When thermal ALD of Ir on Ir(111) from Ir(EtCp)(CO)2, then (CH3)2NNH2 (doses: 10 Pa for 2 s then 100 Pa for 10 s, with 5 s purges) is calculated with a mean-field microkinetic model on optB88-vdW//rev-vdW-DF2 (worse than guessing on published processes) (remark: this model missed its lab check; the precursor already loosens a ligand as it lands; the model has no sink for the precursor's carbon, so any that stays limits growth; no growth of Ir, with solid C favoured; that may be false, as this functional puts deposition too far uphill), the net Ir growth per cycle (100 °C) is 0.00 atoms/nm².